formula  case  functional  remark  result
bare Ru(0001) slab  As atom (bonded to 3 Ru of the surface) of reacted AsH3 (split into As (on Ru) and 3 × H (on Ru)), adsorbed at an areal density of 0.99/nm²  r2SCAN ΔSCF on r2SCAN+rVV10 geometries  its lab check passed, but had no case like this; its calibration, in a metal, may not carry over; other products may be lower  As 3d5/2 binding energy (referenced to the Fermi level, calibrated to one measured line) 40.18 eV
bare GaAs(110)  surface As atom (bonded to 3 Ga; level with the surface's top heavy atom; one of 6 alike)  r2SCAN ΔSCF on r2SCAN+rVV10 geometries  its calibration, in a metal, may not carry over  arsenic 3d5/2 ionisation energy referred to the vacuum level and calibrated against one measured line 45.49 eV